{"compound": "gaseous TaCl4(OPh)", "method": "PBE0-D3(BJ)", "shortest Ta-Cl distance, centre to ligand [Å]": 2.274, "largest Ta-Cl separation between central Ta and a ligand Cl [Å]": 2.328, "Ta-O bond length (central atom to ligand) [Å]": 1.859, "intrinsic atomic orbital charge on the central Ta [e]": 1.40, "Bader partial charge on the Ta centre [e]": 2.68}
{"compound": "gaseous TaCl5(NHMe2)⁻", "system": "doublet, anion of: pentachloro(dimethylamine)tantalum", "method": "ωB97X-D3(BJ)", "minimum Ta–Cl distance between central atom and ligand [Å]": 2.359, "longest Ta–Cl distance from the central atom to a ligand [Å]": 2.432, "Ta–N interatomic distance [Å]": 2.357, "minimum Cl-Ta-Cl angle [°]": 89, "largest Cl–Ta–Cl bond angle [°]": 175, "smallest Cl–Ta–N bond angle [°]": 78}
{"compound": "gaseous TaCl4(OAc)⁻", "system": "doublet, anion of: (acetato)tetrachlorotantalum", "method": "ωB97X-D3(BJ)", "minimum Ta–Cl distance between central atom and ligand [Å]": 2.341, "longest Ta–Cl distance from the central atom to a ligand [Å]": 2.417, "Ta–O interatomic distance (central atom to ligand) [Å]": 2.178, "minimum Cl-Ta-Cl angle [°]": 92, "largest Cl–Ta–Cl bond angle [°]": 174, "smallest Cl–Ta–O bond angle [°]": 87}
{"compound": "gaseous TaCl4I⁺", "system": "doublet, cation of: tetrachloroiodotantalum", "method": "ωB97X-D3(BJ)", "minimum Ta–Cl distance between central atom and ligand [Å]": 2.207, "longest Ta–Cl distance from the central atom to a ligand [Å]": 2.349, "Ta–I interatomic distance [Å]": 2.742, "minimum Cl-Ta-Cl angle [°]": 96, "largest Cl–Ta–Cl bond angle [°]": 151, "smallest Cl–Ta–I bond angle [°]": 68}
{"compound": "gaseous TaCl5(thf)", "system": "name: pentachloro(tetrahydrofuran)tantalum", "method": "ωB97X-D3(BJ)", "minimum Ta–Cl distance between central atom and ligand [Å]": 2.264, "longest Ta–Cl distance from the central atom to a ligand [Å]": 2.329, "Ta–O interatomic distance [Å]": 2.219, "minimum Cl-Ta-Cl angle [°]": 89, "largest Cl–Ta–Cl bond angle [°]": 169, "smallest Cl–Ta–O bond angle [°]": 84}
{"compound": "gaseous TaCl4(NEtMe)", "system": "name: tetrachloro(ethylmethylamido)tantalum", "method": "ωB97X-D3(BJ)", "minimum Ta–Cl distance between central atom and ligand [Å]": 2.312, "longest Ta–Cl distance from the central atom to a ligand [Å]": 2.339, "Ta–N interatomic distance [Å]": 1.897, "minimum Cl-Ta-Cl angle [°]": 87, "largest Cl–Ta–Cl bond angle [°]": 165, "smallest Cl–Ta–N bond angle [°]": 98}
{"compound": "gaseous TaCl4(O2CH)⁻", "system": "doublet, anion of: tetrachloro(formato)tantalum", "method": "ωB97X-D3(BJ)", "minimum Ta–Cl distance between central atom and ligand [Å]": 2.336, "longest Ta–Cl distance from the central atom to a ligand [Å]": 2.411, "Ta–O interatomic distance (central atom to ligand) [Å]": 2.192, "minimum Cl-Ta-Cl angle [°]": 92, "largest Cl–Ta–Cl bond angle [°]": 174, "smallest Cl–Ta–O bond angle [°]": 87}
{"compound": "gaseous TaCl4(OSiH3)", "method": "PBE0-D3(BJ)", "shortest Ta-Cl distance, centre to ligand [Å]": 2.283, "largest Ta-Cl separation between central Ta and a ligand Cl [Å]": 2.334, "Ta-O bond length (central atom to ligand) [Å]": 1.831, "intrinsic atomic orbital charge on the central Ta [e]": 1.46, "Bader partial charge on the Ta centre [e]": 2.73}
{"compound": "gaseous TaCl5(py)⁻", "system": "doublet, anion of: pentachloro(pyridine)tantalum", "method": "ωB97X-D3(BJ)", "minimum Ta–Cl distance between central atom and ligand [Å]": 2.362, "longest Ta–Cl distance from the central atom to a ligand [Å]": 2.425, "Ta–N interatomic distance [Å]": 2.315, "minimum Cl-Ta-Cl angle [°]": 89, "largest Cl–Ta–Cl bond angle [°]": 175, "smallest Cl–Ta–N bond angle [°]": 82}
{"compound": "gaseous TaCl3(NMe2)", "system": "name: trichloro(dimethylamido)tantalum", "method": "ωB97X-D3(BJ)", "minimum Ta–Cl distance between central atom and ligand [Å]": 2.297, "longest Ta–Cl distance from the central atom to a ligand [Å]": 2.311, "Ta–N interatomic distance [Å]": 1.921, "minimum Cl-Ta-Cl angle [°]": 105, "largest Cl–Ta–Cl bond angle [°]": 124, "smallest Cl–Ta–N bond angle [°]": 102}
{"compound": "gaseous TaCl5(py)", "system": "name: pentachloro(pyridine)tantalum", "method": "ωB97X-D3(BJ)", "minimum Ta–Cl distance between central atom and ligand [Å]": 2.270, "longest Ta–Cl distance from the central atom to a ligand [Å]": 2.329, "Ta–N interatomic distance [Å]": 2.346, "minimum Cl-Ta-Cl angle [°]": 89, "largest Cl–Ta–Cl bond angle [°]": 167, "smallest Cl–Ta–N bond angle [°]": 84}
{"compound": "gaseous TaCl4(NHMe)⁻", "system": "doublet, anion of: tetrachloro(methylamido)tantalum", "method": "ωB97X-D3(BJ)", "minimum Ta–Cl distance between central atom and ligand [Å]": 2.361, "longest Ta–Cl distance from the central atom to a ligand [Å]": 2.435, "Ta–N interatomic distance [Å]": 1.960, "minimum Cl-Ta-Cl angle [°]": 90, "largest Cl–Ta–Cl bond angle [°]": 179, "smallest Cl–Ta–N bond angle [°]": 86}